DFT results

When C₁₀H₆F₃LiN₆ in P-1 is calculated with r2SCAN+rVV10, the hole mass (along a) is 5.9 m_e.

When As₄Mn₂V in C2/m is calculated with r²SCAN, the quadrupole coupling size (Mn) is 22.4 MHz and the highest NQR line (Mn) is 6.62 MHz.

When CrH₆K₂Rb in Fm-3m is calculated with r²SCAN, the net moment is 0.0 μB/atom.

We ran r²SCAN on Mg5Pd in P4/mmm and found that its electrons per atom (filled shells, Pd 4d) is 9.7 and its band centre from the Fermi level (filled shells, Pd 4d) is -3.28 eV.